[ωB97M-V//ωB97X-D3(BJ)] the gas-phase dissociative ionization e⁻ + Mg(EtCp)(OH) → Mg(EtCp) + OH⁺ + 2 e⁻ (remark: not checked against measurements): thermochemical threshold energy at 0 K = 17.71 eV